Relaxed structures from a DFT study of the reaction RuO(EtCp)* → Ru(EtCp)* + O* on Ru(10-15) precovered with 11.8 O per nm²

They can include metastable forms and reference structures, such as a clean host or a free molecule. Learned potentials proposed many of the starting structures, and made any amorphous part.

A slab (O16Ru80), relaxed in rev-vdW-DF2 with the first 40 atoms held:
96
Lattice="12.5651 0 0 -1.1695 10.7792 0 0 0 25" pbc="T T F"
Ru 6.883 0.747 6
Ru 6.591 3.442 6
Ru 6.299 6.136 6
Ru 6.006 8.831 6
Ru 0.308 0.034 6.134
Ru 0.016 2.728 6.134
Ru -0.276 5.423 6.134
Ru -0.569 8.118 6.134
Ru 4.544 1.856 6.803
Ru 4.252 4.551 6.803
Ru 3.96 7.246 6.803
Ru 3.667 9.941 6.803
Ru 10.535 1.143 6.937
Ru 10.242 3.838 6.937
Ru 9.95 6.533 6.937
Ru 9.657 9.227 6.937
Ru 2.498 0.271 7.607
Ru 2.205 2.966 7.607
Ru 1.913 5.661 7.607
Ru 1.621 8.355 7.607
Ru 8.196 2.252 7.741
Ru 7.903 4.947 7.741
Ru 7.611 7.642 7.741
Ru 7.318 10.337 7.741
Ru 0.159 1.381 8.411
Ru -0.134 4.075 8.411
Ru -0.426 6.77 8.411
Ru -0.718 9.465 8.411
Ru 6.149 0.667 8.544
Ru 5.857 3.362 8.544
Ru 5.564 6.057 8.544
Ru 5.272 8.752 8.544
Ru 10.385 2.49 9.214
Ru 10.092 5.185 9.214
Ru 9.8 7.88 9.214
Ru 9.508 10.574 9.214
Ru 3.81 1.777 9.348
Ru 3.518 4.471 9.348
Ru 3.225 7.166 9.348
Ru 2.933 9.861 9.348
Ru 8.354 0.909 9.986
Ru 8.059 3.611 9.981
Ru 7.772 6.291 9.993
Ru 7.477 8.99 10.008
Ru 1.761 0.184 10.125
Ru 1.477 2.886 10.128
Ru 1.157 5.592 10.086
Ru 0.858 8.274 10.117
Ru 6.005 2.012 10.787
Ru 5.693 4.714 10.811
Ru 5.381 7.406 10.838
Ru 5.067 10.102 10.789
Ru 11.965 1.302 10.927
Ru 11.684 3.986 10.94
Ru 11.409 6.682 10.935
Ru 11.113 9.401 10.936
Ru 3.911 0.415 11.617
Ru 3.614 3.105 11.634
Ru 3.386 5.818 11.645
Ru 3.079 8.546 11.614
Ru 9.65 2.427 11.799
Ru 9.37 5.103 11.836
Ru 9.102 7.8 11.803
Ru 8.846 10.504 11.809
Ru 1.523 1.545 12.37
Ru 1.272 4.193 12.403
Ru 0.971 6.888 12.386
Ru 0.686 9.663 12.361
Ru 7.545 0.81 12.544
Ru 7.193 3.47 12.614
Ru 6.925 6.244 12.568
Ru 6.675 8.945 12.59
O 9.391 1.047 13.189
Ru 5.292 1.92 13.238
O 9.035 3.697 13.215
O 8.763 6.42 13.213
O 8.526 9.089 13.205
Ru 11.973 2.705 13.254
Ru 11.608 5.37 13.29
O 2.277 5.673 13.323
Ru 4.763 7.277 13.348
Ru 11.37 8.021 13.277
O 1.902 8.435 13.277
Ru 4.415 10.107 13.294
Ru 11.099 10.65 13.286
Ru 5.101 4.717 13.468
O 3.819 3.237 13.657
O 1.303 2.821 13.925
O 6.258 10.291 14.07
O 6.29 3.282 14.41
O 6.056 6.116 14.421
O 11.648 1.213 14.459
O 4.234 8.644 14.526
O 11.328 3.988 14.554
O 11.213 6.674 14.622
O 11.071 9.353 14.652
